## C8H24Br3N4O4Pd (C2, monoclinic)
r2SCAN+rVV10 results
perceptual lightness L*: 34
a* (CIELAB colour): 15
CIELAB b* (+ yellow, − blue): -2
chroma in the CIE L*a*b* colour space: 15

## Ni7Ir3Si4 (C2/m, monoclinic)
DFT (r2SCAN) results
perceptual lightness L*: 80
a* (CIELAB colour): 0.00
CIELAB b* (+ yellow, − blue): 5
chroma in the CIE L*a*b* colour space: 5

## La4Ir3Ga16 (P4/mmm, tetragonal)
DFT (r2SCAN) results
perceptual lightness L*: 80
a* (CIELAB colour): 0.00
CIELAB b* (+ yellow, − blue): 3
chroma in the CIE L*a*b* colour space: 3

## ScHf2P2 (P4/mbm, tetragonal)
DFT (r2SCAN) results
perceptual lightness L*: 75
a* (CIELAB colour): -1
CIELAB b* (+ yellow, − blue): 3
chroma in the CIE L*a*b* colour space: 3

## Y3Au2Zn4 (C2/m, monoclinic)
DFT (r2SCAN) results
perceptual lightness L*: 82
a* (CIELAB colour): -4
CIELAB b* (+ yellow, − blue): 20
chroma in the CIE L*a*b* colour space: 21

## BaMgRhSi (P4/nmm, tetragonal)
DFT (r2SCAN) results
perceptual lightness L*: 72
a* (CIELAB colour): 4
CIELAB b* (+ yellow, − blue): 5
chroma in the CIE L*a*b* colour space: 6

## YScCu2 (Amm2, orthorhombic)
DFT (r2SCAN) results
perceptual lightness L*: 79
a* (CIELAB colour): 3
CIELAB b* (+ yellow, − blue): 13
chroma in the CIE L*a*b* colour space: 13

## YSc2Al (Immm)
DFT (r2SCAN) results
perceptual lightness L*: 78
a* (CIELAB colour): 1
CIELAB b* (+ yellow, − blue): 2
chroma in the CIE L*a*b* colour space: 2

## Mg2NiPd (P4/mmm, tetragonal)
DFT (r2SCAN) results
perceptual lightness L*: 82
a* (CIELAB colour): 1
CIELAB b* (+ yellow, − blue): 0.00
chroma in the CIE L*a*b* colour space: 1

## La4Ag2GaAl (R-3m, rhombohedral)
DFT (r2SCAN) results
perceptual lightness L*: 80
a* (CIELAB colour): -4
CIELAB b* (+ yellow, − blue): 1
chroma in the CIE L*a*b* colour space: 4

## ZnGa3Al4 (Imm2, orthorhombic)
DFT (r2SCAN) results
perceptual lightness L*: 95
a* (CIELAB colour): 0.00
CIELAB b* (+ yellow, − blue): 0.00
chroma in the CIE L*a*b* colour space: 0.00

## Sc6Rh2Ga (Immm, orthorhombic)
DFT (r2SCAN) results
perceptual lightness L*: 78
a* (CIELAB colour): 0.00
CIELAB b* (+ yellow, − blue): 5
chroma in the CIE L*a*b* colour space: 5

## CaY2Se3 (Immm, orthorhombic)
DFT (r2SCAN) results
perceptual lightness L*: 55
a* (CIELAB colour): 34
CIELAB b* (+ yellow, − blue): 41
chroma in the CIE L*a*b* colour space: 54

## Zr2Al5Si (Pbam, orthorhombic)
DFT (r2SCAN) results
perceptual lightness L*: 78
a* (CIELAB colour): 6
CIELAB b* (+ yellow, − blue): 4
chroma in the CIE L*a*b* colour space: 7

## Sr2CuSi3 (Fmmm, orthorhombic)
DFT (r2SCAN) results
perceptual lightness L*: 68
a* (CIELAB colour): -1
CIELAB b* (+ yellow, − blue): -5
chroma in the CIE L*a*b* colour space: 6

## Pd6BeSb2 (P-62m, hexagonal)
DFT (r2SCAN) results
perceptual lightness L*: 78
a* (CIELAB colour): -3
CIELAB b* (+ yellow, − blue): -2
chroma in the CIE L*a*b* colour space: 3

## Y3Pt5Cu2 (P4/mbm, tetragonal)
DFT (r2SCAN) results
perceptual lightness L*: 80
a* (CIELAB colour): 1
CIELAB b* (+ yellow, − blue): 5
chroma in the CIE L*a*b* colour space: 5

## Ca3AuZn8 (R3m)
DFT (r2SCAN) results
perceptual lightness L*: 86
a* (CIELAB colour): 1
CIELAB b* (+ yellow, − blue): -1
chroma in the CIE L*a*b* colour space: 2

## Mo4Fe3 (P6/mmm)
DFT (r2SCAN) results
perceptual lightness L*: 84
a* (CIELAB colour): 0.00
CIELAB b* (+ yellow, − blue): 2
chroma in the CIE L*a*b* colour space: 2

## La2Ag3Al (Fmmm)
DFT (r2SCAN) results
perceptual lightness L*: 82
a* (CIELAB colour): 0.00
CIELAB b* (+ yellow, − blue): 12
chroma in the CIE L*a*b* colour space: 12

## MgTi2Pd9 (P4/mmm, tetragonal)
DFT (r2SCAN) results
perceptual lightness L*: 84
a* (CIELAB colour): 5
CIELAB b* (+ yellow, − blue): 2
chroma in the CIE L*a*b* colour space: 5

## Y2NiIrAl (Imm2)
DFT (r2SCAN) results
perceptual lightness L*: 76
a* (CIELAB colour): 2
CIELAB b* (+ yellow, − blue): 1
chroma in the CIE L*a*b* colour space: 2

## La2MgZn3Ge4 (P-4m2, tetragonal)
DFT (r2SCAN) results
perceptual lightness L*: 79
a* (CIELAB colour): 0.00
CIELAB b* (+ yellow, − blue): -2
chroma in the CIE L*a*b* colour space: 2

## beta-U2N3
DFT (r2SCAN) results
perceptual lightness L*: 63
a* (CIELAB colour): -3
CIELAB b* (+ yellow, − blue): -8
chroma in the CIE L*a*b* colour space: 8